Calculated properties

amorphous InGaZnO4 of low density (4.75 g/cm³), Zn atom (bonded to 3 O at 1.84 to 1.96 Å), defect-free, quenched sample 7
functional: LAK on r²SCAN geometries
remark: such values missed their lab check; a learned potential made the glass
quadrupole coupling C_Q of ⁶⁷Zn: 52.6 MHz

a-In–Ga–Zn–O with cation ratio In:Ga:Zn = 1:1:2, Zn atom (neighbours O at 1.87, 1.87 and 2.07 Å; H at 1.81 Å; nearest metal In at 2.93 Å; 1.81 Å from the defect) at an O vacancy holding one H (charge +1; as H on metal; the missing O was bonded to 3 In and 1 Zn; nearest metals Zn at 1.9 Å, In at 2.2 Å, In at 2.3 Å, In at 2.7 Å and Zn at 3.6 Å)
functional: HSE06 on r²SCAN geometries
remark: such values missed their lab check; a learned potential made the glass; includes a lasting rearrangement of the glass
quadrupole coupling C_Q of ⁶⁷Zn: -42.1 MHz
field-gradient asymmetry η: 0.71

amorphous In-Ga-Zn oxide (In:Ga:Zn = 1:2:1), Zn atom (bonded to 4 O at 1.89 to 2.09 Å), defect-free, quenched sample 3
functional: r²SCAN
remark: such values missed their lab check; a learned potential made the glass
quadrupole coupling C_Q of ⁶⁷Zn: -19.3 MHz
field-gradient asymmetry η: 0.79

a-In–Ga–Zn–O with cation ratio In:Ga:Zn = 3:1:2, Zn atom (bonded to 5 O at 1.94 to 2.49 Å), defect-free, quenched sample 6
functional: LAK on r²SCAN geometries
remark: such values missed their lab check; a learned potential made the glass
quadrupole coupling C_Q of ⁶⁷Zn: -14.4 MHz

amorphous In-Zn oxide (In:Zn = 1:5), Zn atom (bonded to 4 O; 2.99 Å from the defect) at an O vacancy holding one H (charge -1; as H on metal; the missing O was bonded to 1 In and 3 Zn; nearest metals Zn at 1.8 Å, Zn at 2.2 Å, In at 2.3 Å, Zn at 2.5 Å and Zn at 3.1 Å)
functional: HSE06 on r²SCAN geometries
remark: such values missed their lab check; a learned potential made the glass; it may ionize in a larger cell; metals trap two of the electrons, and in HSE06 such forms are almost never as stable as charge +1
quadrupole coupling C_Q of ⁶⁷Zn: 25.9 MHz

a-In–Ga–Zn–O with cation ratio In:Ga:Zn = 1:1:4, Zn atom (bonded to 4 O; 3.58 Å from the defect) at an O vacancy (charge 0; the missing O was bonded to 1 In and 3 Zn; nearest metals Zn at 1.5 Å, Zn at 1.7 Å, In at 1.9 Å, Zn at 2.5 Å and Zn at 3.6 Å)
functional: HSE06 on r²SCAN geometries
remark: such values missed their lab check; a learned potential made the glass
quadrupole coupling C_Q of ⁶⁷Zn: -20.2 MHz

a-In–Ga–Zn–O with cation ratio In:Ga:Zn = 2:1:1, Zn atom (bonded to 4 O; 3.77 Å from the defect) at an O vacancy holding one H (charge +1; as H on metal; the missing O was bonded to 2 In and 1 Ga; nearest metals In at 2.1 Å, In at 2.4 Å, Zn at 2.6 Å, Ga at 2.7 Å and Zn at 3.1 Å)
functional: LAK on r²SCAN geometries
remark: such values missed their lab check; a learned potential made the glass
quadrupole coupling C_Q of ⁶⁷Zn: -22.0 MHz

a-In–Ga–Zn–O with cation ratio In:Ga:Zn = 1:3:6, Zn atom (bonded to 4 O at 1.91 to 2.13 Å), defect-free, quenched sample 1
functional: r²SCAN
remark: such values missed their lab check; a learned potential made the glass
quadrupole coupling C_Q of ⁶⁷Zn: 29.6 MHz
field-gradient asymmetry η: 0.20

amorphous In-Zn oxide (In:Zn = 1:3), Zn atom (bonded to 4 O; 2.86 Å from the defect) at an O vacancy holding one H (charge -1; as H on metal; the missing O was bonded to 1 In and 3 Zn; nearest metals Zn at 1.9 Å, Zn at 2.0 Å, Zn at 2.1 Å, In at 2.1 Å and Zn at 3.0 Å)
functional: LAK on r²SCAN geometries
remark: such values missed their lab check; a learned potential made the glass; it may ionize in a larger cell; metals trap two of the electrons, and in HSE06 such forms are almost never as stable as charge +1
quadrupole coupling C_Q of ⁶⁷Zn: 14.5 MHz

a-GaZnO (Ga:Zn = 1:5), Zn atom (bonded to 3 O and 1 H; to 4 O without the defect; 1.84 Å from the defect) at an O vacancy holding one H (charge -1; as H on metal; the missing O was bonded to 4 Zn; nearest metals Zn at 1.8 Å, Zn at 1.8 Å, Zn at 2.2 Å, Zn at 2.7 Å and Zn at 3.3 Å)
functional: HSE06 on r²SCAN geometries
remark: such values missed their lab check; a learned potential made the glass; metals trap two of the electrons, and in HSE06 such forms are almost never as stable as charge +1
quadrupole coupling C_Q of ⁶⁷Zn: 16.6 MHz

amorphous In-Ga-Zn oxide (In:Ga:Zn = 2:1:2), Zn atom (bonded to 4 O; 2.80 Å from the defect) at interstitial H (charge +1; as a hydroxyl; nearest metals Ga at 2.4 Å, In at 2.4 Å, In at 2.7 Å, Zn at 2.8 Å and Zn at 3.0 Å)
functional: r²SCAN
remark: such values missed their lab check; a learned potential made the glass
quadrupole coupling C_Q of ⁶⁷Zn: -13.2 MHz
field-gradient asymmetry η: 0.31

a-InZnO (In:Zn = 2:1), Zn atom (bonded to 4 O; 3.98 Å from the defect) at an O vacancy holding one H (charge +1; as H on metal; the missing O was bonded to 3 In; nearest metals In at 2.0 Å, In at 2.1 Å, In at 2.8 Å, In at 3.3 Å and In at 3.7 Å)
functional: r²SCAN
remark: such values missed their lab check; a learned potential made the glass
quadrupole coupling C_Q of ⁶⁷Zn: -24.6 MHz
field-gradient asymmetry η: 0.34

amorphous In-Ga-Zn oxide (In:Ga:Zn = 4:1:1), Zn atom (neighbours O at 1.89, 1.99 and 2.11 Å; H at 1.66 Å; nearest metal Ga at 2.74 Å; 1.66 Å from the defect) at interstitial H (charge -1; as H on metal; nearest metals Zn at 1.7 Å, In at 2.1 Å, Ga at 2.2 Å, In at 3.2 Å and In at 3.7 Å)
functional: LAK on r²SCAN geometries
remark: such values missed their lab check; a learned potential made the glass; usually not the lowest form at this charge; includes a lasting rearrangement of the glass
quadrupole coupling C_Q of ⁶⁷Zn: 32.1 MHz
field-gradient asymmetry η: 0.77